Ba on GaP(110) by r²SCAN => γ_int -1.88 J m⁻²
Bi(0001) on top of Ga₂O₃(100) (β-gallia structure) by r²SCAN+rVV10 (remark: this method failed a lab check: a work of adhesion's change between two substrates) => work of separation (WoS) 0.36 J m⁻², W_adh (upper limit 2 × metal surface energy) 0.36 J m⁻², θc 81 °
Tl(0001) on WC-ended W2C(110) (ζ-Fe2N structure) by r²SCAN+rVV10 => work of separation (WoS) 1.67 J m⁻², W_adh (upper limit 2 × metal surface energy) 0.94 J m⁻², θc 0 °, metal–substrate distance 1.98 Å
R-3m RbErO₂(10-11) covered by Pnma Cs₂S(001) by r²SCAN+rVV10 => work of interfacial separation 0.44 J m⁻², shortest distance across the interface 2.85 Å, interface dipole potential 0.80 eV
Cmcm AgCuS(010) deposited on P4/nmm PrOBr(001) by r²SCAN+rVV10 with HSE06 band edges (remark: 4f levels left out) => valence band step from PrOBr to AgCuS 1.68 eV, conduction band step from PrOBr to AgCuS -2.57 eV
P-3m1 SnSe₂(0001) covered by R-3m Bi₃Se₄(0001) by r²SCAN+rVV10 => shortest distance across the interface 3.48 Å, interface dipole potential -0.45 eV
Ir impurity on the Ni site at the interface between NiSi₀.₅Ge₀.₅(010) and Si₀.₅Ge₀.₅(001), 1.62×10¹⁴ atoms/cm² by HSE06 (remark: an idealized interface; the same calculation in r2SCAN failed its lab check) => E(Ni site, 2nd NiSi₀.₅Ge₀.₅ atomic layer) − E(main interface site) 0.00 eV, substitutional impurity energy on the nickel site in the bulk region of NiSi₀.₅Ge₀.₅, referenced to the principal interface site 0.34 eV
film of C2/m NbTe₂(20-1) on P6₃mc ZnS(10-10) [4H polytype] by r²SCAN+rVV10 with HSE06 band edges (remark: this method failed a lab check: a barrier's change between two metals on one substrate) => Schottky barrier to the conduction band 2.15 eV, Schottky barrier to the valence band 1.29 eV
Ni(001) on top of C(111) (diamond structure) by r²SCAN+rVV10 with HSE06 band edges => Schottky barrier to the conduction band 3.95 eV; vs lab value: Ni on C (diamond): Schottky barrier for electrons 4.3 eV (film, (111) face, P-doped, oxygen-terminated surface, approximate, same for other metals)
film of Pbam Y₄C₅(100) on Fm-3m ZrO₂(111) by r²SCAN+rVV10 with HSE06 band edges (remark: this method failed a lab check: a barrier's change between two metals on one substrate) => Schottky barrier to the conduction band 0.36 eV, Schottky barrier to the valence band 4.64 eV
largely disordered PdZr–a-Al₂O₃ interface, with 7 interfacial O atoms per nm² by r²SCAN (remark: a learned potential made the glass; this method failed its lab check) => EWF 4.026 eV
Ga3Ag on amorphous Al2O3 by r²SCAN with HSE06 band edges (remark: a learned potential made the glass; doubtful) => Schottky barrier to the valence band 4.36 eV
largely disordered Ni₃Ca–a-HfO₂ interface by r²SCAN with HSE06 band edges (remark: a learned potential made the glass; doubtful) => Schottky barrier to the valence band 4.247 eV
La₀.₅Bi₀.₅LuO₃/BaZr₀.₅Sn₀.₅O₃ heterojunction (substrate: LaLuO₃(001)) by a dielectric-dependent hybrid with spin–orbit coupling (remark: this method failed a lab check: barrier for electrons) => conduction band step from La₀.₅Bi₀.₅LuO₃ to BaZr₀.₅Sn₀.₅O₃ 1.221 eV
Si(110) with a Sr₅Si₃ overlayer, with interfacial In by r²SCAN with HSE06 band edges (remark: this method failed its lab check) => Schottky barrier to the conduction band 0.72 eV, Schottky barrier to the valence band 0.40 eV
Si(110) with a C₄₉-TiSi₂ overlayer, with interfacial Sr by r²SCAN with HSE06 band edges (remark: this method failed its lab check) => Schottky barrier to the conduction band 0.57 eV, Schottky barrier to the valence band 0.55 eV
P2₁2₁2₁ Ag₂SiO₃(010) covered by P-4m2 HgCdTe₂(100) [zincblende (110)] by r²SCAN+rVV10 => work of interfacial separation 1.02 J m⁻², shortest distance across the interface 2.14 Å, interface dipole potential -0.75 eV
F-43m SiGe(110) deposited on P-4m2 Ga₂AsP(100) [zincblende (110)], lattice match 3 by HSE06 (remark: this method missed its lab check) => valence band step from Ga₂AsP to SiGe 0.49 eV, conduction band step from Ga₂AsP to SiGe -0.25 eV
amorphous Tb2O3 on Si by r²SCAN (remark: a learned potential made the glass; this method failed its lab check) => volumetric mass density of the gate dielectric 7.695 g cm⁻³, optical permittivity of the dielectric 3.812
film of P6/mmm AlB₂(0001) on R-3c Ga₂O₃(0001) by r²SCAN+rVV10 with HSE06 band edges (remark: this method failed a lab check: a barrier's change between two metals on one substrate) => Schottky barrier to the conduction band 0.05 eV, Schottky barrier to the valence band 4.59 eV
Ta(110)–monolayer WSi₂N₄ interface by r²SCAN+rVV10 => rigid work of separation 0.360 J m⁻², interlayer spacing at the contact 3.661 Å, contact work function 4.951 eV, vacuum level with the sheet relative to that without it -0.835 eV
interfacial W_Ni in NiSi(010)/Si(001), 1.69×10¹⁴ atoms/cm² by r²SCAN (remark: an idealized interface; this method failed its lab check) => electron injection barrier at the contact 0.55 eV, p-type SBH 0.23 eV
Pnma MoO₃(100) covered by Pm-3m SrTl(110) by r²SCAN+rVV10 (remark: this method failed a lab check: work of separation) => work of interfacial separation 2.37 J m⁻²
ScGa on InP(110) by r²SCAN => γ_int -0.90 J m⁻²